| compound | space group | theory | remark | result |
|---|---|---|---|---|
| Na2Sr2Hg | I4/mmm | r²SCAN | - | ωp,mid/ωp,max (principal values) 0.83 |
| SrBi | Cmcm | r²SCAN | - | ωp,mid/ωp,max (principal values) 0.75 |
| Li2PtSi | P4_2/mmc | r²SCAN | - | ωp,mid/ωp,max (principal values) 0.81; ⟨ε2^inter⟩ (λ = 800–2500 nm) 21.6; average 700–1350 nm optical absorption per particle volume for a small spherical nanoparticle in water 6.7 μm² per μm³; average 400–700 nm optical absorption per particle volume for a small spherical nanoparticle in water 19.1 μm² per μm³ |
| YMgGa | P-62m | r²SCAN | only rough, in a semimetal | ωp,mid/ωp,max (principal values) 0.56 |
| Na4BaTe2 | R3m | r2SCAN+rVV10 | - | ωp,mid/ωp,max (principal values) 1 |